First-principles data

Calculations on TaNi5PoSe (010) [Cmcm] (spin polarization neglected) with r²SCAN+rVV10 yield a specific surface energy of 0.3 J/m².
With r²SCAN+rVV10, we obtain for Cs8TlPb8Br23 (011) [Cm] a specific surface energy of 0.2 J/m².
With DFT-r2SCAN, we obtain for the (001) surface of SrLa2Al3O9 [P4/mmm] a specific surface energy of 1.3 J/m².
Calculations on BaSrCu4O4 (100) [I-4m2] with DFT-r2SCAN yield a specific surface energy of 0.7 J/m².